Computed values

r²SCAN+U shifted to the HSE06 gap predicts that Li5MoBr8 (Cmmm) has a n∞ of 1.93, an ε∞ of 3.72, an optical constant n at 589 nm of 1.99, a long-wavelength refractive-index anisotropy of 0.012, an optical anisotropy Δn (589 nm) of 0.015 and an Abbe number of 21.
r2SCAN meta-GGA predicts that Y4Ir7Ga6 (Im-3m) has an ωp of 2.91 eV, a Fermi velocity vF (rms) of 3.42 ×10⁵ m/s and a bulk resistivity × electron mean free path of 22.5 ×10⁻¹⁶ Ω m².
r2SCAN meta-GGA predicts that Nb4ZnC2S (P-6m2) has an imaginary dielectric function ε2 (interband only) at 3 eV of 14 and an imaginary dielectric function ε2 (interband only) at 5 eV of 10.
r2SCAN meta-GGA gives Zr5RuRh2 (Pbam) a formation energy from the elements of -0.54 eV/atom.
r²SCAN shifted to the HSE06 gap with spin–orbit coupling predicts that hexagonal antiperovskite Ba3BiN has a n∞ of 3.09, an ε∞ of 9.56, an optical constant n at 589 nm of 3.68, a long-wavelength refractive-index anisotropy of 0.139, an optical anisotropy Δn (589 nm) of 0.134 and an E_onset (direct absorption, α = 1/μm) of 1.16 eV.
r2SCAN meta-GGA gives RhGa2 (Pnma) an unscreened free-carrier plasma energy ħω_p of 4.64 eV, a lowest bare plasma energy over all polarisations of 3.06 eV, a first (lowest) plasmon energy of 16.62 eV, a solar absorptance αs (opaque) of 49 %, a visible light transmission (VLT) through a 10 nm film of 23 % and a width of the hyperbolic frequency range of 0.31 eV.
r2SCAN meta-GGA gives Ag8ZnAl2 (C2/m) a small-sphere absorption in water over the 400–700 nm range of 21 μm²/μm³ and a small-sphere absorption in water over the 700–1350 nm range of 1.7 μm²/μm³.
r2SCAN meta-GGA gives CaAl2Ge2O8 (P-3) a number of 3p electrons per aluminum atom in filled states of 0.7, an occupied Al 3p band center relative to the valence band maximum of -3.17 eV, a number of 4s electrons per germanium atom in filled states of 0.5, an occupied Ge 4s band center relative to the valence band maximum of -7.07 eV, a number of 4p electrons per germanium atom in filled states of 1.0 and an occupied Ge 4p band center relative to the valence band maximum of -3.96 eV.
r2SCAN meta-GGA predicts that CrCoRh2 (I4/mmm) has a width of the hyperbolic frequency range of 0.00 eV and an interband ε2 averaged over 800–2500 nm of 46.
r2SCAN meta-GGA predicts that ZrTa2B6 (P6/mmm) has an imaginary dielectric function ε2 (interband only) at 0.5 eV of 58, an imaginary dielectric function ε2 (interband only) at 0.75 eV of 36, an imaginary dielectric function ε2 (interband only) at 1 eV of 24, an imaginary dielectric function ε2 (interband only) at 1.25 eV of 20, an imaginary dielectric function ε2 (interband only) at 1.5 eV of 17 and an imaginary dielectric function ε2 (interband only) at 2 eV of 14.
r²SCAN+U predicts that Na2CuNiF7 (Imma) has a magnetic moment of 0.00 μ_B/atom.
r²SCAN+rVV10 gives Eu4BiI5 (C2/m) a me* along b of 0.20 m_e, an electron mass parallel to the c-axis of 0.33 m_e and an electron effective mass perpendicular to the bc plane of 3.6 m_e.
r²SCAN+U predicts that TlAlVF6 (Imma) has a magnetic transition temperature from mean-field theory (MFT) of 19 K, a ΘCW of -19 K, a spin-wave bandwidth of 3.3 meV and a maximum magnon propagation speed of 1.8 km s⁻¹.
r2SCAN meta-GGA predicts that Y3Sc2Ge3 (P63/mcm) (remark: metallic, and in good metals electrons carry most of the heat) has a ratio of bulk modulus to shear modulus of 1.32, a longitudinal sound velocity vL of 5.58 km s⁻¹, a transverse acoustic velocity of 3.42 km s⁻¹, a Debye velocity of 3.78 km s⁻¹, a Debye temperature TD of 396 K and a minimum phonon thermal conductivity of 0.86 W m-1 K-1.
r²SCAN+rVV10 gives CaMg5Sb4 (P-3m1) a mean atomic volume of 27.0 Å³ per atom.
r²SCAN+rVV10 gives Ca2HgUS6 (R3) a number of 5d electrons per mercury atom in filled states of 9.9, an occupied Hg 5d band center relative to the valence band maximum of -6.08 eV, a number of 6d electrons per uranium atom in filled states of 2.9, a number of 5f electrons per uranium atom in filled states of 2.7, an occupied U 5f band center relative to the valence band maximum of -0.92 eV and a number of 3p electrons per sulfur atom in filled states of 4.7.